* clean AlN(10-10), C atom (in C12H10Co2O6; bonded to O and Co, and to N of the surface; one of 2 alike) of reacted dicobalt hexacarbonyl tert-butylacetylene (rearranged), surface coverage 0.59 nm⁻²: PBEsol ΔSCF on r2SCAN+rVV10 geometries (remark: not checked against measurements; other products may be lower; less sure, as electrons probably drifted into a level that the hole pulls down) core-level C 1s binding-energy shift (relative to C bonded to O and Co in gaseous CCTBA, a mean over 6 such atoms) -1.20 eV
* gaseous Zr(MeCp)(OMe), name: methoxo(methylcyclopentadienyl)zirconium: G0W0@ωB97X-D3(BJ)//ωB97X-D3(BJ) (remark: not checked against measurements) binding energy of occupied level 13 (counted from the highest, with levels of like energy grouped) 16.7 eV, binding energy of occupied level 14 (counted from the highest, with levels of like energy grouped) 17.6 eV, binding energy of occupied level 15 (counted from the highest, with levels of like energy grouped) 18.0 eV, binding energy of occupied level 16 (counted from the highest, with levels of like energy grouped) 21.3 eV, binding energy of occupied level 17 (counted from the highest, with levels of like energy grouped) 21.4 eV, binding energy of occupied level 18 (counted from the highest, with levels of like energy grouped) 22.3 eV
* gaseous Mg(tBu)2, name: bis(tert-butyl)magnesium: ωB97X-D3(BJ) zero-point energy 6.541 eV
* non-crystalline In–Ga–Zn oxide with [In]:[Ga]:[Zn] = 5:1:3, Ga atom (bonded to 5 O; 3.53 Å from the defect) at an O vacancy holding one H (charge +1; as H on metal; the missing O was bonded to 2 In and 2 Zn; nearest metals In at 1.9 Å, Zn at 2.0 Å, Zn at 2.4 Å, In at 2.6 Å and Ga at 3.5 Å): LAK on r2SCAN geometries (remark: such values missed their lab check; a learned potential made the glass; the sign means little, as η is near 1) quadrupole coupling C_Q of ⁷¹Ga -12.1 MHz
* rutile-phase TiO2 containing 2 Ga in place of Ti and 1 vacant O site per 8 formula units, (101) epilayer commensurately strained on RuO2, most stable atomic arrangement identified, sp. gr. P1, crystallographic axes of ideal rutile: DFT (LDA) (remark: not checked against measurements; for one orientation of the dopants; the film keeps a shear from its dopants' order) lattice constant a 4.569 Å, lattice constant b 4.431 Å, lattice constant c 2.960 Å
* bare Mo(110), C atom (bonded to H, 2 C and Ru, and to Mo of the surface; C-C 1.44 to 1.49 Å, C-Ru 2.18 Å, C-surface Mo 2.46 Å) of intact adsorbed (benzene)(1,3-cyclohexadiene)ruthenium, coverage 0.89 per nm²: PBEsol ΔSCF on r2SCAN+rVV10 geometries (remark: its lab check passed, but had no case like this; partly dissociated, with a bond stretched by over 18%) core-level C 1s binding energy (from the Fermi level, calibrated to one measured line) 284.76 eV
* O vacancy with added H near the interface of orthorhombic Hf0.5Zr0.5O2(100) on amorphous SiO2, d_int = 5.7 Å (in a-SiO2, from interface #1): DFT-HSE06 (remark: one site in one model; includes a wider rearrangement of the stack; the passivant doesn't stay bonded at the defect; not checked against measurements) binding energy (positive if bound) relative to interstitial H 2.8 Å into the amorphous SiO2 (Fermi level at the VBM of orthorhombic Hf0.5Zr0.5O2) -1.15 eV
* monoclinic ZrO2, F-Ti pair (F_i–Ti_Zr), charge -1, atom: O with 3 Zr at 2.10 to 2.20 Å and 1 Ti at 2.56 Å, 2.6 Å from the defect: r2SCAN ΔSCF (remark: such values missed their lab check) core-level O 1s binding-energy shift (relative to the same site in the perfect crystal) -0.50 eV, core-level O 1s binding-energy shift (relative to the mean over O's sites in the perfect crystal) -0.27 eV, initial-state part of the O 1s shift (relative to the same site in the perfect crystal) -0.42 eV, final-state (screening) part of the O 1s shift (relative to the same site in the perfect crystal) -0.08 eV